Q: What does r2SCAN+D3(BJ) give for HfSSe [P3m1, #156] (at 1.5 GPa)?
A: The volume change is -4.130 %.

Q: What does HISS give for Zn10AuPd [C2/m, #12]?
A: The cell volume per atom is 14.5 A^3/atom.

Q: What does r2SCAN meta-GGA give for In2Ag4La [I4/mmm, #139]?
A: The density ρ is 8.887 g/cm^3, the average nearest-neighbor distance is 2.853 Å, the length of lattice vector a is 7.215 Å, the c-axis lattice parameter is 5.743 Å and the mean distance d_avg of the 9 nearest atoms from the Ag site is 2.982 Å.

Task: estimate the HSE06 hybrid DFT result for SnAu2Ba2 [Immm, #71].
Answer: calculated electronic band gap 0.00 eV